Calculated properties

CrB-type CaSi (Cmcm), (001) surface, 7.7 Å film | DFT (r2SCAN) (remark: doubtful: it includes the strain energy of another functional's geometry) | surface energy: 0.85 J/m2
NbO4Ti, (100) film, ~10 Å thick ({110} of the parent tetragonal lattice) | DFT (r2SCAN) | density of states within about 0.2 eV of the Fermi level: 0.376 states/eV per atom
C3Hf2Zr (P2/m, No. 10) | DFT (PBE) | density of states within about 0.4 eV of the Fermi level: 0.144 states/eV per atom
HfSe4Ti, sheet | DFT (PBE) | lattice constant a: 3.661 Å | lattice constant b: 6.339 Å | height between the outermost atoms: 3.167 Å